{"formula": "Sc2InN", "sg": "P63/mmc", "xc": "GGA-PBEsol", "lowest zone-centre optic mode frequency (negative when imaginary) [cm⁻¹]": 62.73}
{"formula": "Co-Au-Sn compound CoAuSn4", "case": "thin (10-10)-oriented layer, t_film ≈ 8 Å, surface ∥ parent {211}_cubic", "xc": "r²SCAN", "vacuum work function [eV]": 4.47}